Simulation summary

Formula; Symmetry; Functional; Result; expt.
monoclinic AlV₂Se₄; P2₁/m; r2SCAN+rVV10; "calculated density 4.98 g cm⁻³; signed distance to the hull of all other phases (positive above) 30 meV atom⁻¹; atomization energy per atom 4.49 eV atom⁻¹; DOS at the Fermi level 0.44 per eV per atom"; -
cubic perovskite LaCuO₃; -; r2SCAN+U; "calculated density 7.32 g cm⁻³; signed distance to the hull of all other phases (positive above) 37 meV atom⁻¹"; -
trigonal ordered Ba₀.₅Ca₀.₅Mg₂N₂; P3̄m1; r2SCAN; "calculated density 3.83 g cm⁻³; signed distance to the hull of all other phases (positive above) 48 meV atom⁻¹; atomization energy per atom 3.87 eV atom⁻¹"; -
tetragonal Na₂La₂V₂SiO₁₀; I4/mmm; r2SCAN; "calculated density 5.23 g cm⁻³; atomization energy per atom 6.06 eV atom⁻¹"; -
orthorhombic CuMn₂AlO₆; Ibca; r2SCAN+U; "calculated density 5.05 g cm⁻³; signed distance to the hull of all other phases (positive above) 46 meV atom⁻¹"; -
WMoO6; P-6; r2SCAN; "calculated density 5.07 g cm⁻³; signed distance to the hull of all other phases (positive above) 86 meV atom⁻¹; atomization energy per atom 5.94 eV atom⁻¹"; -
tetragonal Rb₂MgSiTe₂Se₂; P4̄2₁m; r2SCAN+rVV10; "calculated density 4.23 g cm⁻³; signed distance to the hull of all other phases (positive above) 22 meV atom⁻¹; atomization energy per atom 3.38 eV atom⁻¹"; -
trigonal RbY₂₁Ni₁₄Si₁₄Cl₁₄; P3̄; r2SCAN+rVV10; "calculated density 4.06 g cm⁻³; signed distance to the hull of all other phases (positive above) -41 meV atom⁻¹; atomization energy per atom 5.28 eV atom⁻¹; DOS at the Fermi level 0.27 per eV per atom"; -
cubic Cd₂SiS₄; Fd3̄m; r2SCAN+rVV10; "calculated density 4.44 g cm⁻³; signed distance to the hull of all other phases (positive above) 152 meV atom⁻¹; atomization energy per atom 3.45 eV atom⁻¹"; -
zinc-blende BN; -; r2SCAN+rVV10; "calculated density 3.51 g cm⁻³; atomization energy per atom 6.94 eV atom⁻¹"; density = 3.49 g/cm³ (zincblende, ceramic, sintered compact), cohesive energy = 6.7 eV per atom (zincblende)
monoclinic ScTa₅C₆; C2/m; r2SCAN; "calculated density 12.60 g cm⁻³; signed distance to the hull of all other phases (positive above) -8 meV atom⁻¹; atomization energy per atom 8.24 eV atom⁻¹; DOS at the Fermi level 0.26 per eV per atom"; -
cubic Gd₅Rh₁₁; F4̄3m; r2SCAN; "calculated density 11.30 g cm⁻³; signed distance to the hull of all other phases (positive above) 7 meV atom⁻¹; atomization energy per atom 5.68 eV atom⁻¹; DOS at the Fermi level 0.52 per eV per atom"; -
cubic Ag₃NbTe₄; P4̄3m; r2SCAN+rVV10; "calculated density 6.04 g cm⁻³; signed distance to the hull of all other phases (positive above) 5 meV atom⁻¹; atomization energy per atom 3.52 eV atom⁻¹"; -
TlVO2F2; Cmcm; r2SCAN+rVV10; "calculated density 5.44 g cm⁻³; atomization energy per atom 4.88 eV atom⁻¹"; -
monoclinic Y₃Ta₉O₂₆F; P2₁/m; r2SCANh; "calculated density 8.03 g cm⁻³; signed distance to the hull of all other phases (positive above) 20 meV atom⁻¹"; -
tetragonal NaSr₂Th₂Os₆Si₆; I4/mmm; r2SCAN; "calculated density 9.22 g cm⁻³; signed distance to the hull of all other phases (positive above) 6 meV atom⁻¹; atomization energy per atom 6.14 eV atom⁻¹; DOS at the Fermi level 0.58 per eV per atom"; -